Ga2O3 in the amorphous phase, Ga atom (bonded to 4 O; 3.56 Å from the defect) at an O vacancy (charge 0; the missing O was bonded to 4 Ga; nearest metals Ga at 2.0 Å, Ga at 2.1 Å, Ga at 2.3 Å, Ga at 2.3 Å and Ga at 3.1 Å)
functional: LAK on r2SCAN geometries
remark: such values missed their lab check; a learned potential made the glass
quadrupole coupling C_Q of ⁷¹Ga: 24.0 MHz

the reaction Ir(hfac)(CO)2* → Ir(CO)2* + hfac* on Ir(211) precovered with 2.2 Si per nm², 1.82 nm² cell, hfac: hexafluoroacetylacetonate
functional: harmonic transition-state theory on optB88-vdW//rev-vdW-DF2
remark: the same calculation in rev-vdW-DF2 missed its lab check on clean surfaces' barriers; the barrier may be too high, as the path starts above the reactants' lowest state; the saddle has no imaginary mode on a rigid slab; may be too fast, as any rise to the separated fragments isn't counted
log10 of the forward rate constant in s⁻¹ (200 °C): 4.3
log10 of the forward rate constant in s⁻¹ (300 °C): 5.6
log10 of the forward rate constant in s⁻¹ (400 °C): 6.6
log10 of the reaction probability per collision from the gas (300 °C): 0.0

alpha-Al2O3, tantalum interstitial (Ta_i), spin magnetic moments of 1 and 2 μB in charge states 0 and -1, respectively, metastable in charge state 0
functional: hybrid DFT (HSE06)
remark: one charge is never the lowest (negative U); the spin is unsure
mass-weighted displacement ΔQ between the charge states (0/-1): 5.90 amu^½ Å
largest displacement of an atom between the charge states (0/-1): 0.82 Å

In-Ga-Zn oxide (amorphous, 2:1:2 metal atomic ratio), O atom (bonded to 1 In, 1 Ga and 2 Zn at 1.88 to 2.23 Å), defect-free, melt-quenched sample 5
functional: LAK on r2SCAN geometries
remark: such values missed their lab check; a learned potential made the glass
quadrupole coupling C_Q of ¹⁷O: -2.22 MHz

a shorted capacitor of wurtzite AlN (0001) between O-ended IrO2(101) electrodes, 8 cation planes thick, rutile IrO2 strained to fit the film, single domain, polarized from bottom to top, with one N vacancy in the outermost layer at the top interface, one per 50 Å², neutral cell
functional: LDA on r2SCAN+rVV10 geometries
remark: not checked against measurements; an electrode reconstructed
vacancy formation energy (relative to N2 at 0 K, uncorrected): 3.65 eV

amorphous Ga-Zn oxide (Ga:Zn = 1:2), Ga atom (with a share of the trapped electrons; neighbours O at 1.89, 1.89 and 2.06 Å; nearest metal Zn at 2.52 Å; 1.95 Å from the defect) at an O vacancy (charge 0; the missing O was bonded to 2 Ga and 1 Zn; nearest metals Zn at 1.5 Å, Ga at 1.9 Å, Ga at 2.4 Å, Zn at 3.2 Å and Zn at 3.4 Å)
functional: HSE06 on r2SCAN geometries
remark: such values missed their lab check; a learned potential made the glass
quadrupole coupling C_Q of ⁷¹Ga: 28.1 MHz
field-gradient asymmetry η: 0.82

single zirconium adatom at the B-type step edge, with its triangular microfacet, on copper (111)
functional: RPBE
remark: the same calculation in r2SCAN+rVV10 missed its lab check on barriers; the adatom is metastable, as it's lower once it enters or rearranges the surface
hopping barrier on the upper terrace: 0.029 eV
hopping barrier along the step's foot: 0.178 eV
barrier for descending the step by a hop, from its upper edge: 0.979 eV
Ehrlich-Schwoebel barrier by a hop (descent saddle less terrace saddle): 0.951 eV
barrier for descending the step by exchange, from its upper edge: 0.025 eV
Ehrlich-Schwoebel barrier by exchange (descent saddle less terrace saddle): -0.004 eV

cubic Y2O3, fluorine–hydrogen defect pair (F_O–H_i), q = -1, S = 1/2, approximately C1 symmetry
functional: DD-PBE0 on HSE06 geometries
net spin on all the F atoms: 0.00 electrons
net spin on all the H atoms: 0.00 electrons
net spin on all the O atoms: 0.37 electrons
net spin on all the Y atoms: 0.62 electrons

substitutional fluorine impurity (F_O) in amorphous In-Ga-Zn-O of composition In:Ga:Zn = 10:1:1
functional: HSE06 (relaxed in HSE06)
remark: a learned potential made the glass; not checked against measurements; the sites that gave a value needn't be typical; some of the neutral vacancies are shallow in r2SCAN, and may ionise in a larger cell
standard deviation over sites of the Fermi level, counted upwards from the conduction band minimum, at which the ion takes two electrons and parts into a neutral O vacancy and a distant ion (charge +1): 0.28 eV

clean Ru(0001) surface, band of the rock of CH3 bonded to N (the highest in wavenumber of 3 such; one mode per cell) at the reacting site before the step SiMe3* → SiMe2* + Me* (earlier: SiMe3(NMe2) dissociates at its bond to NMe2), cell area 1.0 nm²
functional: rev-vdW-DF2
remark: such values missed their lab check in r2SCAN+rVV10
harmonic wavenumber: 1167 cm-1

amorphous InGaZnO4 with 6.9 OH per nm², band of the O-H stretch of OH bonded to Ga (one mode per cell) at the reacting site after the step O-H* + O-AlMe2* → (O)2AlMe* + CH4 (earlier: AlMe3 monomer binds at O-H and loses Me as CH4), 1.2 nm² cell
functional: DFT (PBEsol)
remark: not checked against measurements; one small patch, and a learned potential made the glass; another conformer than in r2SCAN+rVV10; the product may have lower forms; rough, from few k-points
infrared intensity (per cell, summed over both in-plane directions): 16 km/mol

Si(001) with an overlayer of SiO2 (model 2), O atom (bonded to 2 Si at 1.62 to 1.64 Å with an angle of 133°; 2.6 Å from the defect's centre; 1.5 Å into the amorphous SiO2 from the interface) at interstitial H (charge 0; spin moment 1 μB; 0.1 Å into the Si from the interface) in a stack
functional: r2SCAN ΔSCF on HSE06 geometries
remark: atoms' shifts narrowly missed their lab check; one small model of the interface; the mean of any spin-split line
core-level O 1s binding-energy shift (relative to the mean line inside the amorphous SiO2 without the defect): -0.57 eV

gas-phase formation of RuO(OOH)F3 and HF from RuOF4 and H2O2 by protonolysis
functional: transition-state theory with Eckart tunneling on PBE0-D3(BJ)//ωB97X-D3(BJ)
remark: the same calculation in ωB97M-V missed its lab check on rates
log10 of the rate constant in cm³ molecule⁻¹ s⁻¹ (100 °C, high-pressure limit): -14.8
log10 of the rate constant in cm³ molecule⁻¹ s⁻¹ (200 °C, high-pressure limit): -14.7
log10 of the rate constant in cm³ molecule⁻¹ s⁻¹ (300 °C, high-pressure limit): -14.5
log10 of the rate constant in cm³ molecule⁻¹ s⁻¹ (400 °C, high-pressure limit): -14.4

AlN, zirconium–vacancy defect pair (Zr_Al–Vac_Al), charge +1, spin 3/2, about Cs symmetry, nucleus: Al with 4 N at 1.87 to 1.88 Å, 1.87 Å from the atom with the most spin, mean of 2 alike
functional: hybrid DFT (HSE06)
remark: the ground state is unsure; the isotropic part lacks core polarization
principal ²⁷Al hyperfine value (smallest in size): -8.83 MHz
principal ²⁷Al hyperfine value (middle in size): -9.92 MHz
principal ²⁷Al hyperfine value (largest in size): -10.1 MHz

In-Ga-Zn oxide (amorphous, 1:1:2 metal atomic ratio), O atom (bonded to 1 In and 3 Zn; 3.29 Å from the defect) at an O vacancy holding one H (charge +1; as H on metal; the missing O was bonded to 2 In and 2 Zn; nearest metals Zn at 1.7 Å, In at 2.2 Å, In at 2.5 Å, Zn at 2.7 Å and Ga at 3.2 Å)
functional: LAK on r2SCAN geometries
remark: such values missed their lab check; a learned potential made the glass
quadrupole coupling C_Q of ¹⁷O: 2.70 MHz

pseudomorphic Al0.25Ga0.75N on GaN(0001), Ga atom (bonded to 3 N at 1.93 to 1.94 Å; 2.0 Å from the defect's centre; 6.2 Å into the GaN from the interface at the Ga face (0001) of GaN) at an N vacancy (charge +1; 6.2 Å into the GaN from the interface at the N face (000-1) of GaN) in a stack
functional: HSE06 ΔSCF
remark: atoms' shifts narrowly missed their lab check; one small model of the interface; the alloy is an ordered stand-in
core-level Ga 2p binding-energy shift (relative to the same atom without the defect): 0.61 eV

antipolar orthorhombic (Pbca) ZrO2 with S on 3.12% of the anion sites, no applied stress or strain, modeled with a Zr32O62S2 cell
functional: r2SCAN+rVV10
remark: not checked against measurements
energy relative to the polar Pca21 phase: -20.7 meV per formula unit

an α-In2Se3-type monolayer of AlInTe3 (Te-Al-Te-In-Te from the bottom), the polar form is the one with its fourfold metal below, in a form with the polarity reversed, on its own relaxed lattice
functional: DFT-LDA
remark: not checked against measurements; the gap closes away from the polar form, so it's sensitive to the k-mesh
energy relative to the polar form: -80.12 meV per 5-atom cell

second TS in the OH⁻ cleavage of the Si-O bond of Si(CH3)(OH)2-OSiH3 in water (cluster model of low-k organosilicate), 4 further explicit waters, etchant at 1 mol/L, associative path; at this point: Si-O breaks
functional: B3LYP-D4/C-PCM
Si-O distance (bond to the leaving group): 2.297 Å
magnitude of the imaginary frequency: 174 cm-1

tetragonal SrTiO3(001) (TiO2 termination), clean at the outset, carrying 2.5 adsorbed HBr per nm², 1.21 nm² surface cell
functional: r2SCAN+rVV10
remark: a rebuilt layer, which a real surface needn't reach; from a provisional projection
mean ICOHP of the intact back bonds to Sr, Ti before the modification (surface O bonded to 1 H of the added atoms): -2.66 eV
mean ICOHP of the intact back bonds to Sr, Ti after the modification (surface O bonded to 1 H of the added atoms): -1.55 eV

bare Ni(111) surface, ordered monolayer of the phosphonic acid C8H19O3P (R-PO(OH)2 → RPO3* + H2, R = octyl)
functional: BEEF-vdW on rev-vdW-DF2 geometries
remark: not checked against measurements; a small difference, which magnifies errors
reaction energy per added molecule (on going from 3.21 to 3.85 per nm², negative if favourable): 1.6 eV
reaction energy per added molecule (on going from 3.85 to 4.81 per nm², negative if favourable): -1.3 eV

Co(0001) clean surface, reaction CCTBA → CO* + C11H10Co2O5* (dissociative adsorption), 0.84 nm² surface cell
functional: rev-vdW-DF2//r2SCAN+rVV10
remark: not checked against measurements
adsorption energy before reaction (negative if bound): -2.69 eV
reaction energy (from the separated reactants to the product): -2.69 eV
reaction energy (from the separated reactants to the product, at the best site found): -4.48 eV

amorphous SiO2 slab with 2.1 –OSiMe3/nm² and 2.1 OH/nm² on its surface, C atom (in C6H10; bonded to 2 C, and to Si of the surface) of reacted 3-hexyne (turned into C7H13 (with CH3 from the slab, on Si)), at a coverage of 0.69/nm²
functional: r2SCAN ΔSCF on r2SCAN+rVV10 geometries
remark: not checked against measurements; one small patch, and a learned potential made the glass; the surface is metastable, as it has a lower form; other products may be lower
core-level C 1s binding-energy shift (relative to C bonded to 2 C in gaseous hexyne): -1.52 eV
initial-state part of the C 1s shift (relative to C bonded to 2 C in gaseous hexyne): -0.23 eV
final-state (screening) part of the C 1s shift (relative to C bonded to 2 C in gaseous hexyne): -1.29 eV

polar orthorhombic (Pca21) Hf0.25Zr0.75O2 with Gd on 6.25% of the cation sites and compensating vacancies on 1.56% of the O sites, σ = 0, Zr23Hf7Gd2O63 SQS (one configuration), monodomain, direction 1 = longest axis, direction 3 = +P defined from the fluorite structure
functional: DFT (PBEsol)
remark: not checked against measurements
piezoelectric constant e33: -1.45 C/m²
piezoelectric constant e31: -1.27 C/m²
piezoelectric constant e32: -1.64 C/m²
piezoelectric constant e15: -0.19 C/m²
piezoelectric constant e24: 0.71 C/m²

zincblende AlP, tantalum on the aluminum site (Ta_Al), defects of charge +2 at 1 × 10²⁰ cm⁻³, no scattering by free electrons or holes
functional: r2SCAN + T-matrix and Boltzmann transport
remark: this method missed its lab check on dopants that give free carriers; the defect's scattering is probably a little low
lattice thermal conductivity at 200 K: 41.8 W/(m K)
lattice thermal conductivity at 400 K: 27.2 W/(m K)
lattice thermal conductivity at 600 K: 20.6 W/(m K)

polar orthorhombic (Pca21) Hf0.5Zr0.5O2 with Sr on 6.25% of the cation sites and W on 6.25% of the cation sites, stress-free, one quasi-random Hf14Zr14Sr2W2O64 cell, single domain, axis 1 the long one and 3 along the polarization as counted from fluorite
functional: hybrid DFT (HSE06)
remark: not checked against measurements
piezoelectric constant d33: -2.3 pm/V
piezoelectric constant d31: -12.4 pm/V
piezoelectric constant d32: -1.7 pm/V
piezoelectric constant d15: -7.1 pm/V
piezoelectric constant d24: 6.0 pm/V
piezoelectric constant d33,f of a clamped film (along c): -5.16 pm/V

clean rutile TiO2(110), ordered monolayer of the thiol C11H24S (R-SH → RS* + H*, R = undecyl, H* on a surface anion)
functional: rev-vdW-DF2
remark: this kind of calculation missed its lab check; sensitive to the slab's thickness; at one density or more, not every molecule is bonded to the surface; at one density or more, protons moved, so the layer isn't quite the equation's product
packing density with the lowest energy per molecule (out of 2.61, 3.49 and 5.23): 2.61 molecules/nm²

Si dangling-bond defect of the Si_2O≡Si type near the interface of HfO2 on Si(001), 0.6 Å into the Si from interface 2, the lower (001) face of Si against HfO2, total charge 0, reaction: Si• + H2O → Si-OH + H
functional: HSE06 + transition-state theory with a kT/h prefactor
remark: one path at one site in one model; the released atom ends up bonded, not free; an end point may not be fully relaxed; more than one step, with one saddle converged; not checked against measurements
log10 of the zero-point-corrected reverse rate per second (at 125 °C): -3.1
log10 of the zero-point-corrected reverse rate per second (at 400 °C): 3.6

free-standing (010) slab of polar orthorhombic (Pca21) ZrO2 with 6 cation layers, polar along c, each face carrying 1 HF per 27 Å² surface cell
functional: r2SCAN on r2SCAN+rVV10 geometries
remark: not checked against measurements; the bare film is only metastable
energy change from the bare film (per HF taken up, negative if favorable): -2.316 eV

O-site Cl in amorphous Ga-Zn mixed oxide ([Ga]:[Zn] = 1:1), O site, d(Ga–O) = 1.83, 1.84 Å and d(Zn–O) = 1.98 Å in the defect-free cell
functional: DD-PBE0
remark: a learned potential made the glass; not checked against measurements; one site in one model; includes a lasting rearrangement of the glass
reaction energy of filling the O vacancy (negative if favourable) (from ½Cl2, charge 0 when empty and +1 when filled, Fermi level at the conduction band minimum): -0.89 eV

Al3Sc (space group Pm-3m), L12 structure, in uniaxial strain normal to (100), lateral lattice held
functional: DFT (r2SCAN)
remark: past the first instability in r2SCAN
strain energy (at 15% tensile strain): 171.7 meV/atom
strain energy (at 18% tensile strain): 226.0 meV/atom
strain energy (at 21% tensile strain): 282.5 meV/atom
strain energy (at 24% tensile strain): 341.2 meV/atom
strain energy (at 27% tensile strain): 401.5 meV/atom
strain energy (at 30% tensile strain): 462.6 meV/atom

rearranged form of amorphous HfO2 with F, then modified (O replaced by 2 F: 3.3 per nm²), recoil ejection of HfF from the surface, outward normal recoil of the whole HfF group, 1 Hf-O and 5 Hf-F bonds to the surface, Hf 2.21 Å below the highest atom, 1.19 nm² cell at 0 K
functional: DFT (r2SCAN)
remark: a learned potential made the glass; on a coarse k-mesh that may miss the band edges
computed band gap of the slab (before the kick): 4.48 eV